Crystal; System; Functional; Remark; Result
loss of one H atom from adsorbed NH2 to the Hf/N-terminated HfN(100) surface, leaving NH* and H*; -; r2SCAN+rVV10//rev-vdW-DF2; "the same calculation in rev-vdW-DF2 missed its lab check; the program warned about an electronic state"; activation barrier relative to the adsorbed reactant 1.88 eV
Be-doped polar orthorhombic HfO2 (Pca2₁) with Be on 6.25% of cation sites and charge-compensating vacancies on 3.12% of O sites; stress-free, Hf30Be2O62 SQS supercell, one configuration; r2SCAN meta-GGA; not checked against measurements; calculated bandgap energy (counting any defect levels) 4.6 eV